At the r²SCAN ΔSCF on r²SCAN+rVV10 geometries level, a surface Ti atom (bonded to 5 O, and to C of the adsorbate; 0.7 Å below the adsorbate-free surface's top heavy atom) beside intact adsorbed AlMe3 on clean anatase TiO₂(101) surface (surface concentration Γ = 0.86 nm⁻²) (remark: its lab check passed, but had no case like this; less sure for a transition metal in a compound) shows an initial-state component of the Ti 2p3/2 binding energy shift with respect to the substrate line of 0.00 eV.